## Cs2RbHg2Br7 (I4/mmm)
r2SCAN+rVV10 results
electron mass (in the ab plane): 0.25 m_e
electron mass (along c): 1.1 m_e

## Ba(OCN)I (Pnma)
DFT (r2SCAN) results
electron mass (along b): 0.48 m_e
electron mass (along c): 1.3 m_e
electron mass (along a): 1.3 m_e

## NaLaGa₄S₈ (Fddd)
DFT (r2SCAN) results
electron mass (along c): 0.60 m_e
electron mass (along a): 0.65 m_e
electron mass (along b): 1.3 m_e

## RbBaVSe4 (P21/m)
r2SCAN+rVV10 results
electron mass (along b): 1.4 m_e
electron mass (at 4° from a): 4.0 m_e
electron mass (at 4° from the normal to the ab plane): 4.4 m_e

## PbAsF₅ (P1)
DFT (r2SCAN) results
electron mass (at 7° from [1−10]): 0.85 m_e
electron mass (at 14° from [110]): 1.9 m_e
electron mass (at 14° from the normal to the ab plane): 5.2 m_e

## C₅H₆N₃Br (P-1)
r2SCAN+rVV10 results
electron mass (at 17° from [1−11]): 2.3 m_e
electron mass (at 2° from [110]): 3.5 m_e
electron mass (at 28° from [10−1]): 9.2 m_e

## K₃Tl₃PtO₈ (R-3m)
DFT (r2SCAN) results
electron mass (in the ab plane): 0.57 m_e
electron mass (along c): 0.59 m_e

## CoO₂ (C2/m)
r2SCAN+U results
electron mass (along b): 3.9 m_e
electron mass (at 10° from a): 21 m_e

## Cr₂S₂ICl (Pmm2)
r2SCAN+rVV10 results
electron mass (along b): 0.22 m_e
electron mass (along a): 15 m_e
electron mass (along c): 48 m_e

## Y₂Ti₄O₁₁ (C2/c)
DFT (r2SCAN) results
electron mass (at 2° from c): 7.8 m_e
electron mass (along b): 10 m_e
electron mass (at 2° from the normal to the bc plane): 27 m_e

## C10H12O3 (P21)
r2SCAN+rVV10 results
electron mass (at 11° from c): 2.7 m_e
electron mass (along b): 3.8 m_e
electron mass (at 11° from the normal to the bc plane): 10 m_e

## CsNaSbCl₆ (P312)
r2SCAN+rVV10 results
electron mass (in the ab plane): 34 m_e

## SnGeO₄ (Cmmm)
DFT (r2SCAN) results
electron mass (along c): 0.20 m_e
electron mass (along a): 0.23 m_e
electron mass (along b): 0.26 m_e

## AgSbSBr2 (Cmcm)
r2SCAN+rVV10 results
electron mass (along a): 0.17 m_e
electron mass (along c): 0.32 m_e
electron mass (along b): 4.2 m_e

## Cs₂MgMnH₆ (P-3m1)
DFT (r2SCAN) results
electron mass (in the ab plane): 1.7 m_e
electron mass (along c): 1.8 m_e

## Ba₃Sn₂P₄ (C2/c)
r2SCAN+rVV10 results
electron mass (along b): 0.12 m_e
electron mass (at 8° from c): 0.31 m_e
electron mass (at 8° from the normal to the bc plane): 1.1 m_e

## Li₃AgZr₂S₆ (C2/m)
DFT (r2SCAN) results
electron mass (along b): 0.42 m_e
electron mass (along c): 0.77 m_e
electron mass (normal to the bc plane): 30 m_e

## W₃MoSe₆S₂ (P3m1)
r2SCAN+rVV10 results
electron mass (in the ab plane): 0.29 m_e

## Rb₂KOsO₄ (I4/mmm)
DFT (r2SCAN) results
electron mass (in the ab plane): 10 m_e
electron mass (along c): 19 m_e

## LaBiO₂S (P3m1)
DFT (r2SCAN) results
electron mass (in the ab plane): 0.62 m_e
electron mass (along c): 0.71 m_e

## BaYAgTe₃ (Cmcm)
r2SCAN+rVV10 results
electron mass (along a): 0.33 m_e
electron mass (along b): 0.95 m_e
electron mass (along c): 1.0 m_e

## C₁₄H₂₀O₃ (P-1)
r2SCAN+rVV10 results
electron mass (at 3° from a): 1.7 m_e
electron mass (at 3° from the normal to the ab plane): 7.2 m_e

## AgPd(SO₄)₂ (P-1)
DFT (r2SCAN) results
electron mass (at 5° from [110]): 6.3 m_e
electron mass (at 19° from [10−1]): 14 m_e
electron mass (at 30° from [1−11]): 31 m_e

## La₂MgMnO₆ (R-3)
r2SCAN+U results
electron mass (in the ab plane): 2.2 m_e
electron mass (along c): 1.8 m_e

## Cs2SiH4F2 (C2/m)
DFT (r2SCAN) results
electron mass (at 13° from the normal to the ab plane): 0.64 m_e
electron mass (along b): 0.65 m_e
electron mass (at 13° from a): 0.98 m_e

## Cs₃InP₂ (P-1)
r2SCAN+rVV10 results
electron mass (at 25° from [10−1]): 0.33 m_e
electron mass (at 17° from [111]): 0.34 m_e
electron mass (at 23° from the normal to the ac plane): 0.41 m_e

## C₂₄H₂₆Br₂Si₂ (P-1)
r2SCAN+rVV10 results
electron mass (at 22° from the normal to the bc plane): 18 m_e
electron mass (at 12° from [1−1−1]): 24 m_e

## BaMo₂F₈ (Immm)
r2SCAN+U results
electron mass (along a): 0.42 m_e
electron mass (along c): 4.2 m_e
electron mass (along b): 20 m_e

## Cs₃Rh₂H₉ (P6₃/mmc)
DFT (r2SCAN) results
electron mass (in the ab plane): 3.8 m_e
electron mass (along c): 0.90 m_e

## ZnScInSe₃ (P2₁/m)
r2SCAN+rVV10 results
electron mass (along b): 0.51 m_e
electron mass (at 2° from [10−1]): 0.62 m_e
electron mass (at 19° from [101]): 2.2 m_e

## LuBi3O4Cl4 (Amm2)
r2SCAN+rVV10 results
electron mass (along b): 0.31 m_e
electron mass (along a): 0.31 m_e
electron mass (along c): 0.48 m_e

## Cu2V2O7 (C2/m)
DFT (r2SCAN) results
electron mass (at 12° from the normal to the ab plane): 2.2 m_e
electron mass (along b): 2.9 m_e
electron mass (at 12° from a): 4.2 m_e